Simulation summary

(101) surface of α-cristobalite SiO<sub>2</sub> with 4.9 Q³ silanols/nm², band of the Si-O stretch of OH bonded to Si (mixed with the bend of OH bonded to Si; motion of the slab's own bonds; the lower in wavenumber of 2 such; 2 modes per cell) at the reacting site before the step O-MoOCl3* + NH3 → O-MoOCl2(NH2)* + HCl (earlier: MoOCl4 binds at O-H and loses Cl as HCl), slab model with a cell area of 1.6 nm² | PBEsol (remark: not checked against measurements; less sure, as it couples to atoms that were held) | IR intensity per cell with the field normal to the surface 58 km/mol